DFT results

Within r2SCAN meta-GGA, PdRhLa2 [Amm2, no. 38] is found to have a magnetic moment of 0.00 Bohr magnetons per atom. Ni2Ba3F14 [C2/m, no. 12] was studied in r²SCAN+U, where its magnetic moment equals 0.00 Bohr magnetons per atom. Within an optimally tuned hybrid (PBE-based, with a spin-orbit correction), ThSnCl6 [P-6] is found to have a calculated lowest direct band gap minus fundamental band gap from the optimally tuned hybrid of 0.34 eV. Within HSE06 hybrid DFT, delafossite ScCuO2 [R-3m, no. 166] is found to have a heat of formation of -2.53 eV/atom.